Simulation summary

r²SCAN gives V8Ga2Al (C2/m) a density of states at the Fermi energy of 0.53 per eV per atom.

r²SCAN predicts that Sc6RuAs2 (#189) has a density of states at the Fermi energy of 0.69 per eV per atom.